Crystal  Case  Method  Remark  Result
solid Cu(thd)2  molecular solid crystallizing in P21/c, primitive cell containing 2 formula units  r2SCAN-D4//rev-vdW-DF2  the same calculation in rev-vdW-DF2 missed its lab check on differences between like compounds; melting and decomposition are ignored; this method overstates metal-organics' vapor pressures, on average over tenfold; a very soft mode may overstate the entropy and pressure  base-10 logarithm of the vapor pressure in Pa at 25 °C -3.7; base-10 logarithm of the vapor pressure in Pa at 125 °C 2.1; base-10 logarithm of the vapor pressure in Pa at 175 °C 4.0; base-10 logarithm of the vapor pressure in Pa at 225 °C 5.5; T_sub(P_vap = 1 Torr) 399 K
solid Fe(CO)5  molecular crystal, space group C2/c, 2 formula units per primitive cell  r2SCAN+rVV10//rev-vdW-DF2  the same calculation in rev-vdW-DF2 missed its lab check on differences between like compounds; melting and decomposition are ignored  base-10 logarithm of the vapor pressure in Pa at -100 °C -3.9; base-10 logarithm of the vapor pressure in Pa at -50 °C 0.3; base-10 logarithm of the vapor pressure in Pa at 0 °C 2.9; base-10 logarithm of the vapor pressure in Pa at 25 °C 3.8; T_sub(P_vap = 1 Torr) 256 K
solid In(py)Br3  crystal type: molecular, space group: Pbca, formula units per cell: 8  r2SCAN-D4//rev-vdW-DF2  the same calculation in rev-vdW-DF2 missed its lab check on differences between like compounds; melting and decomposition are ignored; this method overstates metal-organics' vapor pressures, on average over tenfold; the crystal's structure is less sure, from a coarse mesh; a very soft mode may overstate the entropy and pressure  base-10 logarithm of the vapor pressure in Pa at 25 °C -2.7; base-10 logarithm of the vapor pressure in Pa at 100 °C 1.0; base-10 logarithm of the vapor pressure in Pa at 150 °C 2.7; base-10 logarithm of the vapor pressure in Pa at 200 °C 4.0; T_sub(P_vap = 1 Torr) 405 K
solid W(C3H6N2)(CO)5 (C3H6N2 has SMILES [C-]1=[NH+]CCN1)  molecular solid crystallizing in P-1, primitive cell containing 2 formula units  r2SCAN-D4//rev-vdW-DF2  the same calculation in rev-vdW-DF2 missed its lab check on differences between like compounds; melting and decomposition are ignored; this method overstates metal-organics' vapor pressures, on average over tenfold; a very soft mode may overstate the entropy and pressure  base-10 logarithm of the vapor pressure in Pa at 25 °C -2.5; base-10 logarithm of the vapor pressure in Pa at 75 °C 0.4; base-10 logarithm of the vapor pressure in Pa at 125 °C 2.5; base-10 logarithm of the vapor pressure in Pa at 175 °C 4.1; T_sub(P_vap = 1 Torr) 388 K
solid phase of Mn(CO)4(NO)  molecular solid crystallizing in C2/c, primitive cell containing 2 formula units  PBE0-D4//rev-vdW-DF2  the same calculation in rev-vdW-DF2 missed its lab check on differences between like compounds; melting and decomposition are ignored; this method overstates metal-organics' vapor pressures, on average over tenfold; the crystal's bond lengths may be wrong, to judge by measurements  base-10 logarithm of the vapor pressure in Pa at -125 °C -5.3; base-10 logarithm of the vapor pressure in Pa at -75 °C -0.1; base-10 logarithm of the vapor pressure in Pa at -25 °C 3.0; base-10 logarithm of the vapor pressure in Pa at 25 °C 5.0; T_sub(P_vap = 1 Torr) 232 K
solid Co(C14H24N2)(C5H5) (C14H24N2 has SMILES C(C=NC1CCCCC1)=NC1CCCCC1)  molecular crystal, space group P-1, 2 formula units per primitive cell  r2SCAN-D4//rev-vdW-DF2  the same calculation in rev-vdW-DF2 missed its lab check on differences between like compounds; melting and decomposition are ignored; this method overstates metal-organics' vapor pressures, on average over tenfold  base-10 logarithm of the vapor pressure in Pa at 25 °C -3.4; base-10 logarithm of the vapor pressure in Pa at 150 °C 2.6; base-10 logarithm of the vapor pressure in Pa at 200 °C 4.2; base-10 logarithm of the vapor pressure in Pa at 250 °C 5.4; T_sub(P_vap = 1 Torr) 408 K
solid Ga2(OtBu)6  molecular crystal, space group P-1, 1 formula unit per primitive cell, hypothetical packing copied from the In analogue, an ordered model of a disordered crystal  rev-vdW-DF2  this method missed its lab check on differences between like compounds; melting and decomposition are ignored; this method overstates metal-organics' vapor pressures, on average over tenfold; this functional's sublimation energies depend on the pseudopotentials  base-10 logarithm of the vapor pressure in Pa at 25 °C -6.4; base-10 logarithm of the vapor pressure in Pa at 125 °C -0.2; base-10 logarithm of the vapor pressure in Pa at 175 °C 1.9; base-10 logarithm of the vapor pressure in Pa at 225 °C 3.5; T_sub(P_vap = 1 Torr) 456 K
solid Ga(C3H9As)Cl3 (C3H9As has SMILES C[As](C)C)  molecular solid crystallizing in P21/m, primitive cell containing 2 formula units  PBE0-D4//rev-vdW-DF2  the same calculation in rev-vdW-DF2 missed its lab check on differences between like compounds; melting and decomposition are ignored; this method overstates metal-organics' vapor pressures, on average over tenfold  base-10 logarithm of the vapor pressure in Pa at 25 °C -4.3; base-10 logarithm of the vapor pressure in Pa at 100 °C -0.2; base-10 logarithm of the vapor pressure in Pa at 150 °C 1.8; base-10 logarithm of the vapor pressure in Pa at 200 °C 3.3; T_sub(P_vap = 1 Torr) 434 K
solid Cu(C13H25N2)(C8H18Si2) (C13H25N2 has SMILES CC(=CC(C)=NCC(C)C)[N-]CC(C)C, C8H18Si2 has SMILES C[Si](C)(C)C#C[Si](C)(C)C)  molecular solid crystallizing in P-1, primitive cell containing 2 formula units  r2SCAN+rVV10//rev-vdW-DF2  the same calculation in rev-vdW-DF2 missed its lab check on differences between like compounds; melting and decomposition are ignored; a very soft mode may overstate the entropy and pressure  base-10 logarithm of the vapor pressure in Pa at 25 °C -5.6; base-10 logarithm of the vapor pressure in Pa at 100 °C -0.7; base-10 logarithm of the vapor pressure in Pa at 150 °C 1.7; base-10 logarithm of the vapor pressure in Pa at 200 °C 3.5; T_sub(P_vap = 1 Torr) 434 K
solid Cu2(C6H10)2(C2O4) (C6H10 has SMILES CCC#CCC, C2O4 has SMILES O=C([O-])C(=O)[O-])  molecular solid crystallizing in P21/c, primitive cell containing 2 formula units  r2SCAN+rVV10//rev-vdW-DF2  the same calculation in rev-vdW-DF2 missed its lab check on differences between like compounds; melting and decomposition are ignored  base-10 logarithm of the vapor pressure in Pa at 25 °C -11.8; base-10 logarithm of the vapor pressure in Pa at 150 °C -2.2; base-10 logarithm of the vapor pressure in Pa at 200 °C 0.2; base-10 logarithm of the vapor pressure in Pa at 250 °C 2.1; T_sub(P_vap = 1 Torr) 523 K
solid Cu2(iPr-amd)2  molecular solid crystallizing in C2/c, primitive cell containing 4 formula units  rev-vdW-DF2  this method missed its lab check on differences between like compounds; melting and decomposition are ignored; this method overstates metal-organics' vapor pressures, on average over tenfold; a very soft mode may overstate the entropy and pressure; this functional's sublimation energies depend on the pseudopotentials  base-10 logarithm of the vapor pressure in Pa at 25 °C -6.6; base-10 logarithm of the vapor pressure in Pa at 150 °C 0.6; base-10 logarithm of the vapor pressure in Pa at 200 °C 2.4; base-10 logarithm of the vapor pressure in Pa at 250 °C 3.8; T_sub(P_vap = 1 Torr) 465 K
solid phase of IrF6  molecular crystal, orthorhombic, sp. gr. Pnma, 4 f.u. per unit cell  r2SCAN+rVV10//rev-vdW-DF2  the same calculation in rev-vdW-DF2 missed its lab check on differences between like compounds; melting and decomposition are ignored  base-10 logarithm of the vapor pressure in Pa at -150 °C -8.8; base-10 logarithm of the vapor pressure in Pa at -100 °C -2.4; base-10 logarithm of the vapor pressure in Pa at -50 °C 1.1; base-10 logarithm of the vapor pressure in Pa at 25 °C 4.1; T_sub(P_vap = 1 Torr) 244 K
solid Al(C2H6Te)Br3 (C2H6Te has SMILES C[Te]C)  molecular crystal, space group Pbcm, 4 formula units per primitive cell  PBE0-D4//rev-vdW-DF2  the same calculation in rev-vdW-DF2 missed its lab check on differences between like compounds; melting and decomposition are ignored; this method overstates metal-organics' vapor pressures, on average over tenfold  base-10 logarithm of the vapor pressure in Pa at 25 °C -2.4; base-10 logarithm of the vapor pressure in Pa at 75 °C 0.2; base-10 logarithm of the vapor pressure in Pa at 125 °C 2.2; base-10 logarithm of the vapor pressure in Pa at 175 °C 3.7; T_sub(P_vap = 1 Torr) 395 K
solid Hf(C11H19O2)4 (C11H19O2 has SMILES CC(C)C(=O)C=C([O-])CC(C)(C)C)  molecular crystal, space group C2/c, 2 formula units per primitive cell  rev-vdW-DF2  this method missed its lab check on differences between like compounds; melting and decomposition are ignored; this method overstates metal-organics' vapor pressures, on average over tenfold; a very soft mode may overstate the entropy and pressure; this functional's sublimation energies depend on the pseudopotentials  base-10 logarithm of the vapor pressure in Pa at 25 °C -12.9; base-10 logarithm of the vapor pressure in Pa at 200 °C 0.0; base-10 logarithm of the vapor pressure in Pa at 250 °C 2.1; base-10 logarithm of the vapor pressure in Pa at 300 °C 3.8; T_sub(P_vap = 1 Torr) 525 K
solid Nb2Cl10  molecular crystal, space group P21/c, 2 formula units per primitive cell  PBE0-D4//rev-vdW-DF2  the same calculation in rev-vdW-DF2 missed its lab check on differences between like compounds; melting and decomposition are ignored  base-10 logarithm of the vapor pressure in Pa at 0 °C 1.2; base-10 logarithm of the vapor pressure in Pa at 25 °C 2.3; base-10 logarithm of the vapor pressure in Pa at 50 °C 3.3; base-10 logarithm of the vapor pressure in Pa at 100 °C 4.8; T_sub(P_vap = 1 Torr) 293 K
solid Si2H6S (SMILES [SiH3]S[SiH3])  molecular crystal, space group Pbcn, 8 formula units per primitive cell  PBE0-D4//rev-vdW-DF2  the same calculation in rev-vdW-DF2 missed its lab check on differences between like compounds; melting and decomposition are ignored  base-10 logarithm of the vapor pressure in Pa at -100 °C -1.5; base-10 logarithm of the vapor pressure in Pa at -50 °C 2.1; base-10 logarithm of the vapor pressure in Pa at 0 °C 4.4; base-10 logarithm of the vapor pressure in Pa at 25 °C 5.2; T_sub(P_vap = 1 Torr) 224 K